Relaxed structures from a DFT study of Mo(CH2CHCH2)Cp(CO)2 adsorbed on Mo(321) precovered with 10.8 NH per nm²

They can include metastable forms and reference structures, such as a clean host or a free molecule. Learned potentials proposed many of the starting structures, and made any amorphous part.

A slab (H18Mo99N18), relaxed in rev-vdW-DF2 with the first 45 atoms held:
135
Lattice="13.6343 0 0 -5.9991 12.2436 0 0 0 25" pbc="T T F"
Mo 0 0 6
Mo 2.363 1.36 6
Mo 4.727 2.721 6
Mo 7.09 4.081 6
Mo 9.453 5.442 6
Mo -1.818 6.802 6
Mo 0.545 8.162 6
Mo 2.909 9.523 6
Mo 5.272 10.883 6
Mo 9.271 0.291 6.841
Mo 11.635 1.652 6.841
Mo 0.364 3.012 6.841
Mo 2.727 4.373 6.841
Mo 5.09 5.733 6.841
Mo 7.453 7.093 6.841
Mo -3.818 8.454 6.841
Mo -1.454 9.814 6.841
Mo 0.909 11.175 6.841
Mo 4.908 0.583 7.683
Mo 7.272 1.943 7.683
Mo 9.635 3.304 7.683
Mo -1.636 4.664 7.683
Mo 0.727 6.025 7.683
Mo 3.09 7.385 7.683
Mo 5.454 8.745 7.683
Mo 7.817 10.106 7.683
Mo -3.454 11.466 7.683
Mo 0.545 0.875 8.525
Mo 2.909 2.235 8.525
Mo 5.272 3.595 8.525
Mo 7.635 4.956 8.525
Mo 9.998 6.316 8.525
Mo -1.272 7.677 8.525
Mo 1.091 9.037 8.525
Mo 3.454 10.397 8.525
Mo 5.817 11.758 8.525
Mo 9.817 1.166 9.366
Mo 12.18 2.526 9.366
Mo 0.909 3.887 9.366
Mo 3.272 5.247 9.366
Mo 5.636 6.608 9.366
Mo 7.999 7.968 9.366
Mo -3.272 9.328 9.366
Mo -0.909 10.689 9.366
Mo 1.454 12.049 9.366
Mo 3.091 0.107 10.198
Mo 5.454 1.467 10.198
Mo 7.818 2.828 10.198
Mo 10.181 4.188 10.198
Mo -1.09 5.548 10.198
Mo 1.273 6.909 10.198
Mo 3.636 8.269 10.198
Mo 6 9.629 10.198
Mo -5.271 10.99 10.198
Mo 12.383 0.412 11.021
Mo 1.113 1.773 11.021
Mo 3.476 3.133 11.021
Mo 5.839 4.494 11.021
Mo 8.202 5.854 11.021
Mo -3.069 7.214 11.021
Mo -0.705 8.575 11.021
Mo 1.658 9.935 11.021
Mo 4.021 11.295 11.021
Mo 7.999 0.677 11.941
Mo 10.362 2.037 11.941
Mo -0.909 3.397 11.942
Mo 1.455 4.758 11.941
Mo 3.818 6.118 11.941
Mo 6.181 7.478 11.941
Mo 8.544 8.839 11.941
Mo -2.727 10.199 11.941
Mo -0.363 11.56 11.941
Mo 3.665 1.036 12.763
Mo 6.028 2.397 12.763
Mo 8.392 3.757 12.763
Mo 10.755 5.118 12.764
Mo -0.516 6.478 12.763
Mo 1.847 7.839 12.763
Mo 4.21 9.199 12.763
Mo 6.574 10.559 12.763
Mo -4.697 11.919 12.763
Mo 12.951 1.294 13.557
Mo 1.68 2.655 13.557
Mo 4.043 4.015 13.557
Mo 6.406 5.376 13.557
Mo 8.77 6.736 13.557
Mo -2.501 8.097 13.557
Mo -0.138 9.457 13.557
Mo 2.225 10.817 13.557
Mo 4.589 12.178 13.557
Mo 5.894 0.114 14.435
Mo 8.257 1.474 14.435
Mo 10.62 2.835 14.435
Mo -0.651 4.195 14.435
Mo 1.713 5.555 14.435
Mo 4.075 6.916 14.435
Mo 6.439 8.277 14.435
Mo 8.802 9.637 14.435
Mo -2.469 10.997 14.435
N 3.972 0.686 14.855
N 6.334 2.046 14.855
N 8.698 3.407 14.855
N 11.061 4.767 14.855
N -0.209 6.127 14.855
N 2.153 7.488 14.855
N 4.517 8.848 14.855
N 6.88 10.209 14.855
N -4.391 11.569 14.855
N 11.532 1.042 15.011
N 0.262 2.402 15.009
N 2.625 3.763 15.01
N 4.988 5.123 15.01
N 7.351 6.484 15.01
N 9.715 7.845 15.01
N -1.556 9.205 15.01
N 0.807 10.565 15.01
N 3.17 11.926 15.01
H 1.262 -0.001 15.548
H 3.625 1.359 15.548
H 5.989 2.719 15.548
H 8.351 4.08 15.548
H 10.714 5.441 15.548
H -0.556 6.8 15.548
H 1.807 8.16 15.549
H 4.17 9.521 15.548
H 6.533 10.882 15.548
H 11.556 0.835 16.017
H 0.285 2.196 16.016
H 2.648 3.555 16.016
H 5.011 4.916 16.016
H 7.374 6.277 16.016
H 9.738 7.637 16.017
H -1.533 8.998 16.016
H 0.83 10.358 16.016
H 3.193 11.719 16.016

A slab (H18Mo99N18), relaxed in rev-vdW-DF2 with the first 45 atoms held:
135
Lattice="13.6343 0 0 -5.9991 12.2436 0 0 0 25" pbc="T T F"
Mo 0 0 6
Mo 2.363 1.36 6
Mo 4.727 2.721 6
Mo 7.09 4.081 6
Mo 9.453 5.442 6
Mo -1.818 6.802 6
Mo 0.545 8.162 6
Mo 2.909 9.523 6
Mo 5.272 10.883 6
Mo 9.271 0.291 6.841
Mo 11.635 1.652 6.841
Mo 0.364 3.012 6.841
Mo 2.727 4.373 6.841
Mo 5.09 5.733 6.841
Mo 7.453 7.093 6.841
Mo -3.818 8.454 6.841
Mo -1.454 9.814 6.841
Mo 0.909 11.175 6.841
Mo 4.908 0.583 7.683
Mo 7.272 1.943 7.683
Mo 9.635 3.304 7.683
Mo -1.636 4.664 7.683
Mo 0.727 6.025 7.683
Mo 3.09 7.385 7.683
Mo 5.454 8.745 7.683
Mo 7.817 10.106 7.683
Mo -3.454 11.466 7.683
Mo 0.545 0.875 8.525
Mo 2.909 2.235 8.525
Mo 5.272 3.595 8.525
Mo 7.635 4.956 8.525
Mo 9.998 6.316 8.525
Mo -1.272 7.677 8.525
Mo 1.091 9.037 8.525
Mo 3.454 10.397 8.525
Mo 5.817 11.758 8.525
Mo 9.817 1.166 9.366
Mo 12.18 2.526 9.366
Mo 0.909 3.887 9.366
Mo 3.272 5.247 9.366
Mo 5.636 6.608 9.366
Mo 7.999 7.968 9.366
Mo -3.272 9.328 9.366
Mo -0.909 10.689 9.366
Mo 1.454 12.049 9.366
Mo 3.09 0.099 10.175
Mo 5.465 1.46 10.195
Mo 7.829 2.825 10.193
Mo 10.183 4.184 10.222
Mo -1.083 5.541 10.215
Mo 1.277 6.911 10.202
Mo 3.651 8.264 10.214
Mo 6.014 9.63 10.208
Mo -5.274 10.989 10.201
Mo 1.121 1.774 11.027
Mo 5.866 4.492 11.035
Mo 8.225 5.865 11.031
Mo -3.047 7.215 11.008
Mo -0.696 8.566 11.004
Mo 4.058 11.298 11.015
Mo 12.401 0.42 11.052
Mo 3.48 3.139 11.051
Mo 1.67 9.936 11.054
Mo 8.015 0.682 11.91
Mo 3.83 6.136 11.944
Mo -2.723 10.207 11.873
Mo -0.366 11.559 11.944
Mo 10.381 2.043 11.956
Mo -0.916 3.411 11.963
Mo 1.478 4.756 11.958
Mo 6.188 7.491 11.96
Mo 8.553 8.857 11.954
Mo 3.69 1.045 12.706
Mo 6.086 2.363 12.746
Mo 1.866 7.818 12.737
Mo 4.239 9.217 12.75
Mo 8.396 3.757 12.791
Mo 10.758 5.164 12.789
Mo -0.511 6.501 12.762
Mo 6.589 10.585 12.792
Mo -4.666 11.936 12.777
Mo 12.988 1.294 13.522
Mo 1.63 2.602 13.53
Mo 4.14 3.908 13.52
Mo 6.451 5.327 13.49
Mo 8.846 6.746 13.465
Mo -2.415 8.156 13.475
Mo -0.141 9.446 13.5
Mo 2.273 10.789 13.465
Mo 4.544 12.147 13.522
Mo 8.297 1.494 14.378
N 3.388 2.182 14.439
Mo -2.359 11.076 14.414
Mo 10.627 2.809 14.536
Mo -0.627 4.159 14.526
Mo 1.776 5.486 14.487
Mo 4.174 6.821 14.479
Mo 6.546 8.223 14.508
Mo -4.673 9.658 14.523
Mo 0.074 12.204 14.514
N 6.366 1.932 14.838
N 11.089 4.77 14.848
N -0.149 6.113 14.817
N 2.234 7.446 14.764
N 4.598 8.786 14.804
N 6.977 10.188 14.825
N 8.694 3.454 14.857
N -4.301 11.642 14.857
N 0.945 10.368 14.996
N 6.032 6.352 15.243
N 8.421 7.763 15.229
N -2.762 9.155 15.227
N 10.074 0.924 15.25
N 12.474 2.288 15.27
N 1.195 3.67 15.281
N 3.617 5.008 15.256
H 3.6 1.853 15.39
H 6.064 2.61 15.547
H -0.442 6.789 15.529
H 1.938 8.124 15.471
H 4.274 9.454 15.511
H 1.346 0.018 15.596
H 8.419 4.098 15.607
H 10.782 5.45 15.55
H 6.672 10.836 15.558
N -1.397 12.008 15.861
H 1.042 10.124 15.988
H 8.738 7.409 16.139
H 10.29 0.594 16.197
H -0.876 1.932 16.191
H 1.516 3.292 16.178
H 3.835 4.609 16.176
H 6.323 6 16.162
H -2.451 8.948 16.181
H 4.383 0.203 16.764

A slab (H18Mo99N18), relaxed in rev-vdW-DF2 with the first 45 atoms held:
135
Lattice="13.6343 0 0 -5.9991 12.2436 0 0 0 25" pbc="T T F"
Mo 0 0 6
Mo 2.363 1.36 6
Mo 4.727 2.721 6
Mo 7.09 4.081 6
Mo 9.453 5.442 6
Mo -1.818 6.802 6
Mo 0.545 8.162 6
Mo 2.909 9.523 6
Mo 5.272 10.883 6
Mo 9.271 0.291 6.841
Mo 11.635 1.652 6.841
Mo 0.364 3.012 6.841
Mo 2.727 4.373 6.841
Mo 5.09 5.733 6.841
Mo 7.453 7.093 6.841
Mo -3.818 8.454 6.841
Mo -1.454 9.814 6.841
Mo 0.909 11.175 6.841
Mo 4.908 0.583 7.683
Mo 7.272 1.943 7.683
Mo 9.635 3.304 7.683
Mo -1.636 4.664 7.683
Mo 0.727 6.025 7.683
Mo 3.09 7.385 7.683
Mo 5.454 8.745 7.683
Mo 7.817 10.106 7.683
Mo -3.454 11.466 7.683
Mo 0.545 0.875 8.525
Mo 2.909 2.235 8.525
Mo 5.272 3.595 8.525
Mo 7.635 4.956 8.525
Mo 9.998 6.316 8.525
Mo -1.272 7.677 8.525
Mo 1.091 9.037 8.525
Mo 3.454 10.397 8.525
Mo 5.817 11.758 8.525
Mo 9.817 1.166 9.366
Mo 12.18 2.526 9.366
Mo 0.909 3.887 9.366
Mo 3.272 5.247 9.366
Mo 5.636 6.608 9.366
Mo 7.999 7.968 9.366
Mo -3.272 9.328 9.366
Mo -0.909 10.689 9.366
Mo 1.454 12.049 9.366
Mo 3.084 0.1 10.201
Mo 5.447 1.46 10.201
Mo 7.81 2.821 10.201
Mo 10.174 4.181 10.201
Mo -1.097 5.542 10.201
Mo 1.266 6.903 10.201
Mo 3.629 8.262 10.201
Mo 5.993 9.623 10.202
Mo -5.279 10.984 10.201
Mo 12.389 0.404 11.075
Mo 1.118 1.764 11.075
Mo 3.482 3.125 11.075
Mo 5.845 4.484 11.075
Mo 8.208 5.846 11.075
Mo -3.063 7.205 11.075
Mo -0.7 8.566 11.075
Mo 1.664 9.927 11.075
Mo 4.026 11.286 11.075
Mo 8.012 0.708 11.87
Mo 10.375 2.068 11.869
Mo -0.896 3.429 11.869
Mo 1.467 4.79 11.869
Mo 3.831 6.149 11.87
Mo 6.193 7.51 11.869
Mo 8.558 8.87 11.869
Mo -2.715 10.23 11.869
Mo -0.35 11.591 11.869
Mo 3.787 1.078 12.807
Mo 6.15 2.439 12.808
Mo 8.514 3.799 12.809
Mo 10.877 5.159 12.807
Mo -0.393 6.521 12.807
Mo 1.971 7.882 12.809
Mo 4.332 9.24 12.809
Mo 6.697 10.601 12.808
Mo -4.575 11.961 12.809
Mo 12.922 1.264 13.66
Mo 1.652 2.624 13.66
Mo 4.015 3.984 13.661
Mo 6.379 5.345 13.66
Mo 8.742 6.705 13.661
Mo -2.529 8.065 13.661
Mo -0.166 9.427 13.66
Mo 2.197 10.787 13.661
Mo 4.56 12.147 13.661
Mo 6.043 0.003 14.276
Mo 8.406 1.362 14.275
Mo 10.77 2.722 14.276
Mo -0.502 4.084 14.276
Mo 1.86 5.443 14.275
Mo 4.225 6.804 14.275
Mo 6.588 8.164 14.275
Mo 8.951 9.525 14.275
Mo -2.32 10.884 14.275
N 1.062 0.829 14.538
N 3.425 2.188 14.539
N 5.789 3.549 14.539
N 8.152 4.909 14.539
N 10.517 6.27 14.539
N -0.755 7.631 14.539
N 1.608 8.992 14.539
N 3.971 10.351 14.539
N 6.334 11.712 14.538
N 10.098 1.15 15.379
N -1.172 2.513 15.38
N 1.192 3.87 15.378
N 3.554 5.232 15.379
N 5.918 6.591 15.378
N 8.28 7.954 15.379
N -2.989 9.311 15.379
N -0.627 10.676 15.38
N 1.738 12.034 15.379
H 1.278 0.596 15.514
H 3.643 1.955 15.513
H 6.005 3.315 15.514
H 8.37 4.676 15.514
H -2.903 6.035 15.514
H -0.536 7.398 15.513
H 1.823 8.759 15.515
H 4.188 10.119 15.513
H 6.551 11.478 15.512
H 10.316 0.824 16.327
H -0.954 2.185 16.328
H 1.41 3.544 16.327
H 3.773 4.903 16.326
H 6.135 6.264 16.327
H 8.499 7.626 16.327
H -2.773 8.986 16.328
H -0.409 10.349 16.328
H 1.953 11.708 16.328

A slab (H18Mo99N18), relaxed in rev-vdW-DF2 with the first 45 atoms held:
135
Lattice="13.6343 0 0 -5.9991 12.2436 0 0 0 25" pbc="T T F"
Mo 0 0 6
Mo 2.363 1.36 6
Mo 4.727 2.721 6
Mo 7.09 4.081 6
Mo 9.453 5.442 6
Mo -1.818 6.802 6
Mo 0.545 8.162 6
Mo 2.909 9.523 6
Mo 5.272 10.883 6
Mo 9.271 0.291 6.841
Mo 11.635 1.652 6.841
Mo 0.364 3.012 6.841
Mo 2.727 4.373 6.841
Mo 5.09 5.733 6.841
Mo 7.453 7.093 6.841
Mo -3.818 8.454 6.841
Mo -1.454 9.814 6.841
Mo 0.909 11.175 6.841
Mo 4.908 0.583 7.683
Mo 7.272 1.943 7.683
Mo 9.635 3.304 7.683
Mo -1.636 4.664 7.683
Mo 0.727 6.025 7.683
Mo 3.09 7.385 7.683
Mo 5.454 8.745 7.683
Mo 7.817 10.106 7.683
Mo -3.454 11.466 7.683
Mo 0.545 0.875 8.525
Mo 2.909 2.235 8.525
Mo 5.272 3.595 8.525
Mo 7.635 4.956 8.525
Mo 9.998 6.316 8.525
Mo -1.272 7.677 8.525
Mo 1.091 9.037 8.525
Mo 3.454 10.397 8.525
Mo 5.817 11.758 8.525
Mo 9.817 1.166 9.366
Mo 12.18 2.526 9.366
Mo 0.909 3.887 9.366
Mo 3.272 5.247 9.366
Mo 5.636 6.608 9.366
Mo 7.999 7.968 9.366
Mo -3.272 9.328 9.366
Mo -0.909 10.689 9.366
Mo 1.454 12.049 9.366
Mo 3.093 0.089 10.186
Mo 5.458 1.456 10.196
Mo 7.822 2.826 10.193
Mo 10.175 4.187 10.219
Mo -1.091 5.542 10.212
Mo 1.264 6.914 10.195
Mo 3.643 8.271 10.198
Mo 6.015 9.635 10.197
Mo -5.268 10.987 10.198
Mo 12.411 0.426 11.046
Mo 1.125 1.777 11.034
Mo 3.477 3.131 11.032
Mo 5.841 4.49 11.025
Mo 8.187 5.854 11.034
Mo -3.077 7.208 11.018
Mo -0.707 8.563 11.024
Mo 1.675 9.941 11.041
Mo 4.061 11.312 11.009
Mo 8.008 0.683 11.912
Mo 3.809 6.141 11.893
Mo 6.172 7.489 11.941
Mo 8.552 8.852 11.943
Mo -2.712 10.194 11.917
Mo 10.373 2.049 11.957
Mo -0.923 3.415 11.972
Mo 1.462 4.762 11.966
Mo -0.366 11.554 11.964
Mo 3.682 1.018 12.727
Mo 6.073 2.373 12.746
Mo 1.863 7.83 12.747
Mo 4.233 9.241 12.727
Mo 8.38 3.759 12.772
Mo 10.746 5.158 12.764
Mo -0.514 6.487 12.755
Mo 6.587 10.577 12.793
Mo -4.663 11.921 12.779
Mo 12.991 1.279 13.513
Mo 1.642 2.602 13.539
Mo 4.117 3.919 13.491
Mo 6.376 5.347 13.532
Mo -0.102 9.447 13.546
Mo 2.284 10.807 13.46
Mo 4.569 12.146 13.513
Mo 8.763 6.748 13.567
Mo -2.497 8.155 13.553
Mo 8.301 1.509 14.378
N 3.407 2.185 14.442
Mo 4.091 6.886 14.353
Mo 6.451 8.232 14.421
Mo 8.874 9.682 14.431
Mo 6.094 0.004 14.501
Mo 10.652 2.803 14.511
Mo -0.608 4.146 14.526
Mo 1.795 5.493 14.498
Mo -2.389 11.023 14.535
N 6.375 1.967 14.838
N 8.723 3.467 14.822
N 11.101 4.774 14.807
N -0.153 6.108 14.794
N 2.168 7.472 14.8
N 4.55 8.788 14.831
N 6.928 10.157 14.883
N -4.316 11.629 14.886
N 7.328 6.412 15.017
N 9.729 7.852 15.006
N -1.498 9.184 15.007
N 0.989 10.458 15.008
N 10.074 0.925 15.237
N 3.711 5.058 15.228
N 12.487 2.288 15.272
N 1.218 3.678 15.296
H 3.629 1.849 15.388
H 8.457 4.147 15.542
H 10.796 5.455 15.509
H -0.438 6.8 15.495
H 1.856 8.112 15.536
H 4.161 9.446 15.515
H 1.305 0.026 15.596
H 6.082 2.643 15.553
H 6.555 10.794 15.597
N -1.373 12.037 15.876
H 7.382 6.227 16.026
H 9.777 7.669 16.017
H -1.449 9.011 16.019
H 1.043 10.195 15.999
H 10.292 0.602 16.186
H -0.858 1.915 16.184
H 1.547 3.281 16.182
H 3.939 4.699 16.161
H 4.485 0.139 16.833

A slab (C10H28Mo100N18O2), relaxed in rev-vdW-DF2 with the first 45 atoms held:
158
Lattice="13.6343 0 0 -5.9991 12.2436 0 0 0 30" pbc="T T F"
Mo 0 0 6
Mo 2.363 1.36 6
Mo 4.727 2.721 6
Mo 7.09 4.081 6
Mo 9.453 5.442 6
Mo -1.818 6.802 6
Mo 0.545 8.162 6
Mo 2.909 9.523 6
Mo 5.272 10.883 6
Mo 9.271 0.291 6.841
Mo 11.635 1.652 6.841
Mo 0.364 3.012 6.841
Mo 2.727 4.373 6.841
Mo 5.09 5.733 6.841
Mo 7.453 7.093 6.841
Mo -3.818 8.454 6.841
Mo -1.454 9.814 6.841
Mo 0.909 11.175 6.841
Mo 4.908 0.583 7.683
Mo 7.272 1.943 7.683
Mo 9.635 3.304 7.683
Mo -1.636 4.664 7.683
Mo 0.727 6.025 7.683
Mo 3.09 7.385 7.683
Mo 5.454 8.745 7.683
Mo 7.817 10.106 7.683
Mo -3.454 11.466 7.683
Mo 0.545 0.875 8.525
Mo 2.909 2.235 8.525
Mo 5.272 3.595 8.525
Mo 7.635 4.956 8.525
Mo 9.998 6.316 8.525
Mo -1.272 7.677 8.525
Mo 1.091 9.037 8.525
Mo 3.454 10.397 8.525
Mo 5.817 11.758 8.525
Mo 9.817 1.166 9.366
Mo 12.18 2.526 9.366
Mo 0.909 3.887 9.366
Mo 3.272 5.247 9.366
Mo 5.636 6.608 9.366
Mo 7.999 7.968 9.366
Mo -3.272 9.328 9.366
Mo -0.909 10.689 9.366
Mo 1.454 12.049 9.366
Mo 3.091 0.106 10.198
Mo 5.455 1.467 10.197
Mo 7.818 2.828 10.198
Mo 10.181 4.189 10.198
Mo -1.089 5.549 10.198
Mo 1.273 6.908 10.198
Mo 3.637 8.269 10.198
Mo 6.001 9.631 10.197
Mo -5.271 10.991 10.198
Mo 12.385 0.414 11.022
Mo 1.113 1.773 11.022
Mo 3.477 3.133 11.021
Mo 5.841 4.494 11.02
Mo 8.203 5.855 11.022
Mo -3.07 7.215 11.022
Mo -0.705 8.575 11.02
Mo 1.658 9.934 11.02
Mo 4.022 11.297 11.02
Mo 7.999 0.676 11.939
Mo 10.364 2.039 11.942
Mo -0.907 3.397 11.942
Mo 1.456 4.757 11.943
Mo 3.818 6.12 11.94
Mo 6.182 7.48 11.939
Mo 8.544 8.839 11.944
Mo -2.727 10.2 11.942
Mo -0.363 11.559 11.941
Mo 3.667 1.036 12.763
Mo 6.03 2.397 12.765
Mo 8.394 3.759 12.765
Mo 10.755 5.118 12.758
Mo -0.513 6.481 12.763
Mo 1.848 7.838 12.763
Mo 4.212 9.2 12.76
Mo 6.575 10.563 12.763
Mo -4.695 11.92 12.765
Mo 12.949 1.295 13.562
Mo 1.684 2.652 13.56
Mo 4.046 4.015 13.553
Mo 6.405 5.378 13.55
Mo 8.768 6.74 13.568
Mo -2.501 8.099 13.555
Mo -0.137 9.457 13.557
Mo 2.227 10.816 13.556
Mo 4.59 12.183 13.556
Mo 5.895 0.112 14.433
Mo 8.258 1.473 14.429
Mo 10.617 2.847 14.438
Mo -0.638 4.187 14.432
Mo 1.716 5.553 14.436
Mo 4.076 6.92 14.437
Mo 6.437 8.285 14.432
Mo 8.799 9.639 14.438
Mo -2.468 10.998 14.438
N 11.085 4.779 14.845
N 3.975 0.687 14.855
N 6.333 2.045 14.851
N 8.689 3.402 14.861
N -0.205 6.125 14.852
N 2.154 7.488 14.855
N 4.513 8.853 14.854
N 6.878 10.217 14.856
N -4.389 11.572 14.857
N 11.525 1.05 15.013
N 0.268 2.397 15.017
N 2.633 3.761 15.009
N 4.984 5.133 15.002
N 7.335 6.485 15.013
N 9.722 7.848 15.015
N -1.554 9.205 15.01
N 0.809 10.565 15.01
N 3.171 11.923 15.003
H 1.265 0.004 15.549
H 10.792 5.512 15.498
H -0.552 6.796 15.547
H 1.805 8.16 15.548
H 4.165 9.528 15.545
H 6.532 10.889 15.55
H 3.638 1.362 15.55
H 5.992 2.695 15.568
H 8.292 4.043 15.556
H 11.526 0.843 16.02
H 0.296 2.182 16.022
H 2.675 3.559 16.016
H 5.023 4.891 15.999
H 7.273 6.271 16.015
H 9.772 7.68 16.027
H -1.528 8.994 16.016
H 0.839 10.364 16.017
H 3.192 11.763 16.017
H 9.168 5.559 16.706
O 5.879 3.704 17.808
H 11.296 4.319 17.796
C 9.459 5.599 17.753
O 9.135 1.317 17.881
C 10.589 4.95 18.332
C 8.929 2.342 18.401
C 6.904 3.829 18.362
H 7.928 6.982 18.65
C 8.801 6.348 18.781
Mo 8.606 4.059 19.267
C 10.629 5.289 19.712
C 9.527 6.149 19.989
H -2.263 4.947 20.43
H 8.325 1.537 20.695
H 6.244 3.069 20.657
C 8.896 2.437 20.925
C 6.931 3.885 20.888
H 9.29 6.59 20.955
H 9.924 2.26 21.245
H 6.452 4.824 21.17
C 8.218 3.588 21.403
H 8.735 4.305 22.044

A slab (C10H28Mo100N18O2), relaxed in rev-vdW-DF2 with the first 45 atoms held:
158
Lattice="13.6343 0 0 -5.9991 12.2436 0 0 0 30" pbc="T T F"
Mo 0 0 6
Mo 2.363 1.36 6
Mo 4.727 2.721 6
Mo 7.09 4.081 6
Mo 9.453 5.442 6
Mo -1.818 6.802 6
Mo 0.545 8.162 6
Mo 2.909 9.523 6
Mo 5.272 10.883 6
Mo 9.271 0.291 6.841
Mo 11.635 1.652 6.841
Mo 0.364 3.012 6.841
Mo 2.727 4.373 6.841
Mo 5.09 5.733 6.841
Mo 7.453 7.093 6.841
Mo -3.818 8.454 6.841
Mo -1.454 9.814 6.841
Mo 0.909 11.175 6.841
Mo 4.908 0.583 7.683
Mo 7.272 1.943 7.683
Mo 9.635 3.304 7.683
Mo -1.636 4.664 7.683
Mo 0.727 6.025 7.683
Mo 3.09 7.385 7.683
Mo 5.454 8.745 7.683
Mo 7.817 10.106 7.683
Mo -3.454 11.466 7.683
Mo 0.545 0.875 8.525
Mo 2.909 2.235 8.525
Mo 5.272 3.595 8.525
Mo 7.635 4.956 8.525
Mo 9.998 6.316 8.525
Mo -1.272 7.677 8.525
Mo 1.091 9.037 8.525
Mo 3.454 10.397 8.525
Mo 5.817 11.758 8.525
Mo 9.817 1.166 9.366
Mo 12.18 2.526 9.366
Mo 0.909 3.887 9.366
Mo 3.272 5.247 9.366
Mo 5.636 6.608 9.366
Mo 7.999 7.968 9.366
Mo -3.272 9.328 9.366
Mo -0.909 10.689 9.366
Mo 1.454 12.049 9.366
Mo 3.092 0.107 10.198
Mo 5.455 1.467 10.198
Mo 7.818 2.828 10.198
Mo 10.18 4.188 10.198
Mo -1.09 5.549 10.198
Mo 1.274 6.909 10.198
Mo 3.637 8.269 10.199
Mo 6 9.63 10.198
Mo -5.27 10.991 10.197
Mo 12.383 0.413 11.02
Mo 1.114 1.773 11.02
Mo 3.477 3.133 11.021
Mo 5.84 4.494 11.022
Mo 8.203 5.854 11.021
Mo -3.067 7.214 11.021
Mo -0.704 8.575 11.021
Mo 1.659 9.935 11.021
Mo 4.021 11.296 11.021
Mo 7.999 0.677 11.941
Mo 10.361 2.037 11.941
Mo -0.909 3.399 11.939
Mo 1.455 4.758 11.941
Mo 3.819 6.118 11.943
Mo 6.182 7.48 11.944
Mo 8.547 8.839 11.936
Mo -2.724 10.199 11.942
Mo -0.363 11.56 11.943
Mo 3.666 1.037 12.764
Mo 6.03 2.398 12.764
Mo 8.393 3.759 12.765
Mo 10.756 5.118 12.765
Mo -0.513 6.479 12.765
Mo 1.848 7.838 12.765
Mo 4.211 9.2 12.762
Mo 6.573 10.56 12.759
Mo -4.695 11.923 12.76
Mo 12.952 1.298 13.55
Mo 1.679 2.656 13.557
Mo 4.044 4.014 13.559
Mo 6.407 5.378 13.558
Mo 8.77 6.735 13.559
Mo -2.497 8.094 13.557
Mo -0.136 9.457 13.559
Mo 2.227 10.819 13.557
Mo 4.59 12.18 13.562
Mo 5.894 0.115 14.437
Mo 8.257 1.477 14.435
Mo 10.619 2.837 14.435
Mo -0.65 4.197 14.435
Mo 1.713 5.557 14.435
Mo 4.079 6.914 14.438
Mo 6.435 8.277 14.438
Mo 8.811 9.632 14.418
Mo -2.465 10.996 14.435
N 6.897 10.211 14.847
N 3.972 0.687 14.855
N 6.335 2.048 14.856
N 8.698 3.41 14.857
N 11.063 4.768 14.856
N -0.208 6.128 14.857
N 2.156 7.489 14.856
N 4.509 8.848 14.856
N -4.388 11.568 14.854
N 11.538 1.047 15.007
N 0.257 2.407 15.006
N 2.623 3.763 15.011
N 4.991 5.12 15.014
N 7.352 6.485 15.016
N 9.72 7.842 15.011
N -1.554 9.204 15.013
N 0.809 10.566 15.011
N 3.167 11.929 15.011
H 1.258 0.002 15.54
H 4.126 9.509 15.539
H 6.598 10.919 15.526
H 3.623 1.355 15.551
H 5.988 2.719 15.551
H 8.355 4.077 15.557
H 10.719 5.438 15.555
H -0.553 6.797 15.555
H 1.81 8.16 15.551
H 11.601 0.885 16.019
H 0.257 2.188 16.01
H 2.636 3.555 16.017
H 5.015 4.908 16.019
H 7.388 6.235 16.012
H 9.75 7.637 16.018
H -1.529 8.991 16.018
H 0.837 10.36 16.018
H 3.18 11.724 16.017
H 5.162 10.691 16.934
H -4.474 10.299 17.248
H 7.349 8.315 17.27
O -0.383 1.159 17.997
C 5.053 10.965 17.985
C 8.791 9.786 18.138
C 7.848 8.722 18.151
H 4.632 11.955 18.174
C 13.114 0.11 18.503
H 4.861 8.888 18.614
C 4.857 9.933 18.937
Mo 6.94 10.608 19.333
C 7.651 8.32 19.503
C -4.453 10.045 19.488
H 6.983 7.532 19.844
H -3.721 10.78 19.813
C 8.472 9.133 20.333
C 4.844 10.271 20.313
H 4.403 11.218 20.627
C 6.862 11.728 20.925
H 4.796 9.473 21.056
H 8.563 9.059 21.413
O 12.851 0.148 21.884
